Simulation summary

Q: What does LDA give for tetragonal (P42/nmc) Hf0.25Zr0.75O2 with Si on 6.25% of the cation sites (stress-free, one quasi-random Zr23Hf7Si2O64 cell) (remark: not checked against measurements)?
A: The smallest pseudocubic lattice constant is 5.009 Å, the middle pseudocubic lattice parameter is 5.016 Å and the longest edge of the pseudocubic cell is 5.121 Å.

Q: What does r²SCAN+rVV10 give for P21/c Hf₀.₅Zr₀.₅O₂ with 6.25% of the cations replaced by Sr, charge-balanced by O vacancies at 3.12% site concentration (film constrained in plane to the (001) net of the polar phase, biaxially strained by +2%, own lowest-energy orientation, alloy modeled by one Hf₁₅Zr₁₅Sr₂O₆₂ SQS) (remark: not checked against measurements)?
A: The smallest pseudocubic lattice constant is 5.146 Å, the middle pseudocubic lattice parameter is 5.152 Å and the longest edge of the pseudocubic cell is 5.380 Å.